- Cu2MoSe4 (P-42m): r2SCAN+rVV10 electron effective mass 0.98 m_e
- Ga<sub>2</sub>SiSe (I-42d, tetragonal): r2SCAN electron effective mass 0.19 m_e
- RbTlAu<sub>2</sub>I<sub>4</sub> (I222, orthorhombic): SCAN+rVV10 (remark: doubtful) electron effective mass 1.20 m_e
- Na5HCl3F (Cm): PBEsol electron effective mass 0.72 m_e
- Cs2AgNbS4 (Fddd): r2SCAN electron effective mass 4.24 m_e
- AgCuAlGaSe<sub>4</sub> (Pm, monoclinic): r2SCAN electron effective mass 0.10 m_e
- HfS<sub>2</sub> (R-3m, rhombohedral), two-dimensional crystal, thickness 1 layer: r2SCAN+rVV10 electron effective mass 0.45 m_e
- Ca<sub>2</sub>SnSe<sub>4</sub> (Pbam, orthorhombic): TASK electron effective mass 0.32 m_e
- Be3HgTeS3 (R3m): LDA electron effective mass 0.19 m_e
- Ba<sub>2</sub>MgAsSb (Cmc2<sub>1</sub>, orthorhombic): r2SCAN electron effective mass 0.39 m_e
- Mg<sub>2</sub>Ga<sub>2</sub>S<sub>2</sub>Se<sub>3</sub> (P-3m1, trigonal), two-dimensional crystal, layer count 2: r2SCAN+rVV10 electron effective mass 0.14 m_e
- RhClI<sub>2</sub> (C2/m, monoclinic), two-dimensional crystal, thickness 1 layer: rVV10 electron effective mass 1.79 m_e